Simulation summary

Q: What does rev-vdW-DF2 give for the reaction Ru(EtCp)(dmpd)* → Ru(CH3C(CH2)CC(CH2)CH3)(EtCp)* + H* on Ru(10-11) (dmpd: 2,4-dimethylpentadienyl)?
A: The C-H distance in the transition state (breaking bond) is 1.60 Å, the magnitude of the transition state's imaginary frequency (rigid slab) is 1010 cm-1, the net Bader charge on the adsorbate in the transition state is -0.29 e and the zero-point correction to the forward barrier is -0.21 eV.

Task: estimate the rev-vdW-DF2 result for cyclo[C(CHCH)CHCHCHCH](ads) + O(ads) → cyclo[C(CHC)CHCHCHCH](ads) + OH(ads) on Ir(111).
Answer: C-H distance in the transition state (breaking bond) 1.39 Å, H-O distance in the transition state (forming bond) 1.26 Å, magnitude of the transition state's imaginary frequency (rigid slab) 1602 cm-1, net Bader charge on the adsorbate in the transition state -0.99 e and zero-point correction to the forward barrier -0.16 eV

Q: What does rev-vdW-DF2 give for the reaction CH2CHCHCHO* → CH2CHCHCO* + H* on Rh(211)?
A: The C-H distance in the transition state (breaking bond) is 1.60 Å, the magnitude of the transition state's imaginary frequency (rigid slab) is 733 cm-1, the net Bader charge on the adsorbate in the transition state is -0.49 e and the zero-point correction to the forward barrier is -0.17 eV.

Task: estimate the rev-vdW-DF2 result for C2H5* → CH3CH* + H* on Mo(111).
Answer: C-H distance in the transition state (breaking bond) 1.74 Å, magnitude of the transition state's imaginary frequency (rigid slab) 655 cm-1, net Bader charge on the adsorbate in the transition state -0.78 e and zero-point correction to the forward barrier -0.13 eV